Computed values

- FeSi2 in C2/m: r²SCAN (remark: the magnetic order is undecided) net moment 0.0 μB/atom
- orthorhombic NiRaSi in Pnma, no. 62: r²SCAN net moment 0.0 μB/atom
- monoclinic In₂MgSe₄ in P2₁/m, no. 11: HSE06+D3 net moment 0.0 μB/atom
- tetragonal PtV₃ in P4/mmm, no. 123: GGA-PBE net moment 0.0 μB/atom
- orthorhombic Au₃Pd₂Sm in C222₁, no. 20: r²SCAN (remark: 4f moments left out) net moment 0.0 μB/atom
- monoclinic KSiHS in P2₁/m, no. 11: r2SCAN+rVV10 net moment 0.0 μB/atom
- monoclinic HgPbCl₆ in C2, no. 5: r2SCAN+rVV10 net moment 0.0 μB/atom
- cubic SnCaCs₂Cl₆ in Fm3̄m, no. 225: r2SCAN+rVV10 net moment 0.0 μB/atom
- tetragonal Ni₂SmGe₂ in I4/mmm, no. 139: r²SCAN (remark: 4f moments left out) net moment 0.0 μB/atom
- monoclinic WKRbO₄ in C2/m, no. 12: r²SCAN net moment 0.0 μB/atom
- monoclinic MoV₃TiAs₄ in Cm, no. 8: GGA-PBEsol net moment 0.0 μB/atom
- NbRh3 in I4/mmm: GGA-PBE net moment 0.0 μB/atom
- trigonal GaNaH₂ in P3₁21, no. 152: r²SCAN net moment 0.0 μB/atom
- LuAuSn in F-43m: r2SCAN+rVV10 net moment 0.0 μB/atom
- orthorhombic Ru₂EuCP in Cmcm, no. 63: r²SCAN net moment 0.0 μB/atom
- rhombohedral Sr₄N₂ICl in R3̄m, no. 166: r2SCAN+rVV10 net moment 0.0 μB/atom
- cubic FeHfSb in F4̄3m, no. 216: GGA-PBE net moment 0.3 μB/atom
- Rb2PdCd6 in C2/m: r²SCAN net moment 0.0 μB/atom
- hexagonal CuCaAs in P6̄m2, no. 187: r²SCAN net moment 0.0 μB/atom
- tetragonal Pd₂SrP₂ in P4/nmm, no. 129: r²SCAN net moment 0.0 μB/atom
- Ni4ZnSb2 in R3m: r²SCAN net moment 0.0 μB/atom
- tetragonal TaO₅As in P4/n, no. 85: GGA-PBEsol net moment 0.0 μB/atom
- cubic PtThGe in F4̄3m, no. 216: r2SCAN+rVV10 net moment 0.0 μB/atom
- LiYPtSb in F-43m: r²SCAN net moment 0.0 μB/atom
- Bi2HgS4 in C2/m: r²SCAN net moment 0.0 μB/atom
- rhombohedral SnF₃ in R3̄, no. 148: r2SCAN+rVV10 net moment 0.0 μB/atom
- full-Heusler VRu₂Ge: r²SCAN (remark: the magnetic order is undecided) net moment 0.2 μB/atom
- YBiO3 in R-3: r2SCAN+D4 net moment 0.0 μB/atom
- monoclinic GaNiLu₃ in C2/m, no. 12: r²SCAN net moment 0.1 μB/atom
- VMoOsRh in P2/m: r²SCAN (remark: the magnetic order is undecided) net moment 0.0 μB/atom
- tetragonal CuCsO in I4/mmm, no. 139: r2SCAN+rVV10 net moment 0.0 μB/atom
- CsCl-type ZnZr: r²SCAN net moment 0.0 μB/atom